DFT (PBEsol) gives Sc2Ru2Al (space group Immm) (on the lattice of Sc2Co2Al) a wavenumber of the lowest-lying optical phonon at the Brillouin zone centre (negative if imaginary) of 103.4 cm^-1.

DFT (PBEsol) predicts that SrAuSb (space group P-6m2) (+1.6% strain along [11-20], no Poisson relaxation) has a wavenumber of the lowest-lying optical phonon at the Brillouin zone centre (negative if imaginary) of 29.75 cm^-1.

MACE-MPA-0 (machine-learned potential) predicts that MgZnCdHgSe4 (space group I-4) has a wavenumber of the lowest-lying optical phonon at the Brillouin zone centre (negative if imaginary) of 35.94 cm^-1.

DFT (r2SCAN) gives Rb2AuCuSe2 (space group C2/m) (uniaxially strained by -1% along [001]) a wavenumber of the lowest-lying optical phonon at the Brillouin zone centre (negative if imaginary) of 26.33 cm^-1, an average high-frequency dielectric constant of 4.480 and a polarization-averaged long-wavelength refractive index of 2.117.